Computed values

formula & symmetry & functional & result \\
\hline
Gd & R-3m & r2SCAN & gadolinium 5d density of states at the Fermi energy per eV per gadolinium atom 0.64; gadolinium 4f density of states at the Fermi energy per eV per gadolinium atom 0.019 \\
KSc5Se8 & C2/m & r2SCAN+rVV10 shifted to the HSE06 gap & computed absorption onset energy minus bandgap 0.43 eV; lowest photon energy with direct absorption coefficient α_dir ≥ 10 μm⁻¹ 2.81 eV; direct optical absorption coefficient α at λ = 589 nm 0.11 per μm; ideal solar conversion efficiency of a 0.5 micron thick PV cell without phonon-assisted absorption 13.1 % \\